Simulation summary

- [Ti(H2PO4)(H2O)5]²⁺(aq), octahedral, doublet, ligand bound by 1 phosphoryl O, protonated at phosphoryl O ×2; ligand, in any protonation state: phosphate: ωB97M-V/SMD//B3LYP-D4 with no outer waters WBI(Ti–O), ligand phosphoryl group 0.71, smallest Ti–O(water) Wiberg bond index (WBI) 0.33, largest Ti–water Wiberg bond order 0.41